crystal	space group	method	remark	E_f [eV/atom]
PbSiGe₂	Amm2, #38	WC	-	0.21
Ti₂CaSrO₆	Pmn2₁, #31	r²SCAN	-	-3.48
Co₂Ba₃O₆	I4/mmm, #139	r²SCAN	-	-2.17
MnCu3Te2Se2	Cmm2	vdW-DF-cx	doubtful: it includes the strain energy of another functional's geometry	-0.13